DFT results

According to r2SCAN, CuGa3As2Te2 (P-4m2) (+1% biaxial strain in the (110) plane, other dimensions held) has a lowest q = 0 optical phonon frequency ν_opt (minus sign if imaginary) of 50.64 cm^-1.

At the HSE06 level, Zr4AuCu (Cmmm) shows an atomic volume of 20.4 Å³/atom.